1. Mn2CrO4 (C2/c), temperature: 600 K: r2SCAN+U phonon frequency below which 50% of the heat is carried for a grain size of 100 nm 93 1/cm, phonon frequency below which 90% of the heat is carried for a grain size of 100 nm 255 1/cm
2. Sn2Se3S (Pm), at 600 K: r2SCAN+rVV10 phonon frequency below which 50% of the heat is carried for a grain size of 100 nm 61 1/cm, phonon frequency below which 90% of the heat is carried for a grain size of 100 nm 110 1/cm
3. Cu2HgSnS4 (Pmn21), temperature: 300 K: DFT-r2SCAN phonon frequency below which 50% of the heat is carried for a grain size of 100 nm 35 1/cm, phonon frequency below which 90% of the heat is carried for a grain size of 100 nm 101 1/cm
4. Sr2Ag(PO4)2 (C2/m), temperature: 600 K: DFT-r2SCAN phonon frequency below which 50% of the heat is carried for a grain size of 100 nm 60 1/cm, phonon frequency below which 90% of the heat is carried for a grain size of 100 nm 262 1/cm
5. MgNi4O8 (R-3m), at 300 K: r2SCAN+U phonon frequency below which 50% of the heat is carried for a grain size of 100 nm 146 1/cm, phonon frequency below which 90% of the heat is carried for a grain size of 100 nm 322 1/cm
6. half-Heusler YAuSn (F-43m), at 300 K: DFT-r2SCAN phonon frequency below which 50% of the heat is carried for a grain size of 100 nm 57 1/cm, phonon frequency below which 90% of the heat is carried for a grain size of 100 nm 125 1/cm
7. NiAu2GeO4 (P2/m), temperature: 600 K: r2SCAN+U phonon frequency below which 50% of the heat is carried for a grain size of 100 nm 91 1/cm, phonon frequency below which 90% of the heat is carried for a grain size of 100 nm 272 1/cm
8. Cs2LiNbS4 (P-1), at 300 K: r2SCAN+rVV10 phonon frequency below which 50% of the heat is carried for a grain size of 100 nm 28 1/cm, phonon frequency below which 90% of the heat is carried for a grain size of 100 nm 69 1/cm
9. α-Dy2S3, temperature: 600 K: DFT-r2SCAN phonon frequency below which 50% of the heat is carried for a grain size of 100 nm 61 1/cm, phonon frequency below which 90% of the heat is carried for a grain size of 100 nm 129 1/cm
10. ZrO2 (Pnma), temperature: 300 K: DFT-r2SCAN phonon frequency below which 50% of the heat is carried for a grain size of 100 nm 113 1/cm, phonon frequency below which 90% of the heat is carried for a grain size of 100 nm 345 1/cm
11. CuSeO4·H2O (P-1), temperature: 300 K: DFT-r2SCAN phonon frequency below which 50% of the heat is carried for a grain size of 100 nm 60 1/cm, phonon frequency below which 90% of the heat is carried for a grain size of 100 nm 185 1/cm
12. CaIn2S4 (Cccm), temperature: 300 K: DFT-r2SCAN phonon frequency below which 50% of the heat is carried for a grain size of 100 nm 57 1/cm, phonon frequency below which 90% of the heat is carried for a grain size of 100 nm 159 1/cm
13. FeVF6 (R-3), at 600 K: r2SCAN+U phonon frequency below which 50% of the heat is carried for a grain size of 100 nm 88 1/cm, phonon frequency below which 90% of the heat is carried for a grain size of 100 nm 321 1/cm
14. NiMn2Ti3(PO4)6 (R3), at 600 K: r2SCAN+U phonon frequency below which 50% of the heat is carried for a grain size of 100 nm 57 1/cm, phonon frequency below which 90% of the heat is carried for a grain size of 100 nm 252 1/cm
15. Lu2MgSe4 (Fd-3m), at 300 K: r2SCAN+rVV10 phonon frequency below which 50% of the heat is carried for a grain size of 100 nm 44 1/cm, phonon frequency below which 90% of the heat is carried for a grain size of 100 nm 116 1/cm
16. Y4TeSe5 (C2/m), temperature: 300 K: r2SCAN+rVV10 phonon frequency below which 50% of the heat is carried for a grain size of 100 nm 61 1/cm, phonon frequency below which 90% of the heat is carried for a grain size of 100 nm 140 1/cm
17. Sr3Al2O6 (I4/mmm), temperature: 300 K: DFT-r2SCAN phonon frequency below which 50% of the heat is carried for a grain size of 100 nm 122 1/cm, phonon frequency below which 90% of the heat is carried for a grain size of 100 nm 438 1/cm
18. Be2GeSiP4 (I-4), at 300 K: DFT-r2SCAN phonon frequency below which 50% of the heat is carried for a grain size of 100 nm 124 1/cm, phonon frequency below which 90% of the heat is carried for a grain size of 100 nm 268 1/cm
19. TbScO3 (Pnma), temperature: 600 K: DFT-r2SCAN phonon frequency below which 50% of the heat is carried for a grain size of 100 nm 71 1/cm, phonon frequency below which 90% of the heat is carried for a grain size of 100 nm 368 1/cm
20. FeSeS (Pmn21), temperature: 300 K: DFT-r2SCAN phonon frequency below which 50% of the heat is carried for a grain size of 100 nm 139 1/cm, phonon frequency below which 90% of the heat is carried for a grain size of 100 nm 256 1/cm
21. Na5Al(PO4)2F2 (P-3), at 300 K: DFT-r2SCAN phonon frequency below which 50% of the heat is carried for a grain size of 100 nm 53 1/cm, phonon frequency below which 90% of the heat is carried for a grain size of 100 nm 255 1/cm
22. MgCrSe2 (P4/mmm), temperature: 300 K: DFT-r2SCAN phonon frequency below which 50% of the heat is carried for a grain size of 100 nm 89 1/cm, phonon frequency below which 90% of the heat is carried for a grain size of 100 nm 144 1/cm
23. La3MgAlSe7 (P63), temperature: 300 K: r2SCAN+rVV10 phonon frequency below which 50% of the heat is carried for a grain size of 100 nm 37 1/cm, phonon frequency below which 90% of the heat is carried for a grain size of 100 nm 121 1/cm
24. Cs2LiAl3F12 (R-3m), at 300 K: DFT-r2SCAN phonon frequency below which 50% of the heat is carried for a grain size of 100 nm 140 1/cm, phonon frequency below which 90% of the heat is carried for a grain size of 100 nm 532 1/cm